Simulation summary

crystal & case & theory & remark & result \\
\hline
gaseous GeCl2(OEt) & name: dichloro(ethoxo)germanium & CCSD(T)//ωB97X-D3(BJ) & not checked against measurements & vertical ionization potential 8.97 eV; adiabatic ionization potential 7.83 eV; VEA 2.48 eV; adiabatic electron affinity (AEA) 3.54 eV; first VDE of the corresponding monoanion 4.39 eV \\
gaseous Hf(OMe)4(py) & name: tetramethoxo(pyridine)hafnium & PBE0-D3(BJ)//ωB97X-D3(BJ) & not checked against measurements & vertical ionization potential 8.48 eV; adiabatic ionization potential 7.74 eV; adiabatic electron affinity (AEA) 0.56 eV; first VDE of the corresponding monoanion 1.10 eV \\
gaseous TeH(hmds) & name: (bis(trimethylsilyl)amido)hydridotellurium & r2SCAN-D4//ωB97X-D3(BJ) & not checked against measurements & vertical ionization potential 7.81 eV; adiabatic ionization potential 7.03 eV; adiabatic electron affinity (AEA) 1.20 eV; first VDE of the corresponding monoanion 2.36 eV \\
gaseous Ge(NH2)(dmamp) & name: amido(1-dimethylamino-2-methyl-2-propoxo)germanium & B2GP-PLYP-D3(BJ)//ωB97X-D3(BJ) & not checked against measurements & vertical ionization potential 7.54 eV; adiabatic ionization potential 6.99 eV \\
gaseous NbCl5(NCMe) & name: (acetonitrile)pentachloroniobium & r2SCAN-D4//ωB97X-D3(BJ) & not checked against measurements & vertical ionization potential 9.52 eV; adiabatic ionization potential 9.14 eV; VEA 2.01 eV; negative-ion vertical detachment energy (ion made up of loosely held fragments) 3.46 eV \\
gaseous MgCl(NiPr2) & name: chloro(diisopropylamido)magnesium & PBE0-D3(BJ)//ωB97X-D3(BJ) & not checked against measurements & vertical ionization potential 7.39 eV; adiabatic ionization potential 7.15 eV; adiabatic electron affinity (AEA) 0.60 eV; first VDE of the corresponding monoanion 1.57 eV \\
gaseous AgCl(PMe3) & name: chloro(trimethylphosphine)silver & CCSD(T)//ωB97X-D3(BJ) & not checked against measurements & vertical ionization potential 9.05 eV; adiabatic ionization potential 8.84 eV \\
gaseous MnCp(CO)(OH2) & name: aqua(carbonyl)(cyclopentadienyl)manganese & r2SCAN-D4//ωB97X-D3(BJ) & not checked against measurements; a ground state's spin is unsure & vertical ionization potential 6.13 eV; adiabatic ionization potential 5.88 eV; VEA 0.44 eV; electron affinity (adiabatic, anion in loosely held pieces) 1.17 eV \\
gaseous SnF4(AsH3) & name: (arsine)tetrafluorotin & CCSD(T)//ωB97X-D3(BJ) & not checked against measurements & vertical ionization potential 11.84 eV; first adiabatic ionization energy (cation fragmented but still loosely held together) 9.70 eV; VEA 0.77 eV; electron affinity (adiabatic, anion in loosely held pieces) 2.12 eV; negative-ion vertical detachment energy (ion made up of loosely held fragments) 4.10 eV \\
gaseous BMe3(thf) & name: trimethyl(tetrahydrofuran)boron & B2GP-PLYP-D3(BJ)//ωB97X-D3(BJ) & not checked against measurements & vertical ionization potential 9.42 eV; adiabatic ionization potential 7.90 eV \\
gaseous TiCpBr3 & name: tribromo(cyclopentadienyl)titanium & r2SCAN-D4//ωB97X-D3(BJ) & not checked against measurements; this method's vertical and adiabatic electronic energies are in an impossible order, so at least one is poor & vertical ionization potential 8.91 eV; adiabatic ionization potential 9.14 eV \\
gaseous LaCp2(SH) & name: bis(cyclopentadienyl)(sulfanyl)lanthanum & ωB97M-V//ωB97X-D3(BJ) & not checked against measurements & vertical ionization potential 8.49 eV; adiabatic ionization potential 7.81 eV; VEA 0.37 eV; adiabatic electron affinity (AEA) 0.51 eV; first VDE of the corresponding monoanion 0.52 eV \\
gaseous GaCl(NEt2) & name: chloro(diethylamido)gallium & CCSD(T)//ωB97X-D3(BJ) & not checked against measurements & vertical ionization potential 8.16 eV; VEA 1.66 eV; adiabatic electron affinity (AEA) 2.38 eV; first VDE of the corresponding monoanion 2.98 eV \\
gaseous HfCl2(NEtMe) & name: dichloro(ethylmethylamido)hafnium & CCSD(T)//ωB97X-D3(BJ) & not checked against measurements & vertical ionization potential 6.91 eV; adiabatic ionisation potential (AIP) for forming the rearranged cation 6.46 eV; VEA 0.88 eV; adiabatic electron affinity (AEA) 0.98 eV; first VDE of the corresponding monoanion 1.14 eV \\
gaseous CrO2Et2 & name: diethyldioxochromium & CCSD(T)//ωB97X-D3(BJ) & not checked against measurements; spin-contaminated & vertical ionization potential 10.53 eV \\
gaseous NbCl5(NMe3) & name: pentachloro(trimethylamine)niobium & r2SCAN-D4//ωB97X-D3(BJ) & not checked against measurements & vertical ionization potential 9.72 eV; first adiabatic ionization energy (cation fragmented but still loosely held together) 7.94 eV; VEA 2.24 eV; adiabatic electron affinity (AEA) 2.67 eV; first VDE of the corresponding monoanion 2.77 eV \\